The recoil ejection of NH2 from the surface of rearranged form of α-cristobalite SiO2(101) with NH2 (6.516 eV center-of-mass recoil of NH2 along the outward normal, with its N atom 0.89 Å below the highest atom and 1 N-Si bond to the substrate, cell area 1.63 nm², T = 0 K, one trajectory) was studied in r²SCAN molecular dynamics, where its NH2 restoring force (t = 6.23 fs) equals 4.68 eV/Å, its NH2 restoring force (t = 14.63 fs) equals 3.69 eV/Å, its NH2 restoring force (t = 24.56 fs) equals 1.73 eV/Å, its NH2 restoring force (t = 39.56 fs) equals 0.37 eV/Å and its NH2 restoring force (t = 58.04 fs) equals 0.29 eV/Å.